When AgNiMo2O8 (space group No. 15) is calculated with PBE+U, the magnetic moment is 0.00 μB/atom. When CuVS2 (space group No. 164) is calculated with PBE (remark: not the ground state), the magnetic moment is 0.50 μB/atom. When Co2CuAl2 (space group No. 166) (-3.6% biaxial strain in the (0001) plane, other dimensions held) is calculated with PBE (remark: doubtful), the magnetic moment is 0.40 μB/atom. When Ru2FeSn (space group No. 225) is calculated with r2SCAN, the magnetic moment is 1.08 μB/atom. As measured, it has a saturation moment per atom of 0.825 μB (Heusler, 77 K, in a field of 7 kOe). When FeCoB2 (space group No. 11) is calculated with PBE, the magnetic moment is 0.27 μB/atom. We ran PBE on Ca4Ga2Mn2O11 (space group No. 123) (remark: not the ground state) and found that its magnetic moment is 0.32 μB/atom. When NbCr2O6 (space group No. 41) is calculated with PBE+U, the magnetic moment is 0.56 μB/atom. When MnGeO3 (space group R3c) (-3.6% biaxial strain in the (0001) plane) is calculated with RPBE, the magnetic moment is 0.00 μB/atom. We ran r2SCAN on MnSnCl6 (space group No. 146) (+3% biaxial strain in the (0001) plane, other dimensions held) and found that its magnetic moment is 0.62 μB/atom. We ran MS2 on VSe2 (space group P-3m1) (remark: doubtful) and found that its magnetic moment is 0.33 μB/atom. We ran PBE on NiMnP (space group No. 189) and found that its magnetic moment is 0.77 μB/atom. When Co2Ir (space group No. 139) is calculated with SCAN, the magnetic moment is 0.00 μB/atom. We ran revPBE on CaLaRu2O6 (space group No. 225) and found that its magnetic moment is 0.33 μB/atom. We ran PBEsol on Ca2Cr2O5 (space group No. 55) (remark: not the ground state) and found that its magnetic moment is 0.66 μB/atom. When CrMnPAs (space group No. 156) is calculated with r2SCAN, the magnetic moment is 1.34 μB/atom. When SrCo2P2O8 (space group No. 2) is calculated with r2SCAN, the magnetic moment is 0.23 μB/atom.